First-principles data

Crystal	Space group	Theory	Result
wurtz-stannite CdAg2SiS4	-	r2SCAN	powder d_eff 6.85 pm/V; largest second-harmonic generation d coefficient for all-parallel polarisations 16.1 pm/V; Miller's rule coefficient Δ 0.063 pm/V
brannerite-type ZnV2O6	C2/m	r2SCAN	powder d_eff 0.00 pm/V; largest second-harmonic generation d coefficient for all-parallel polarisations 0.00 pm/V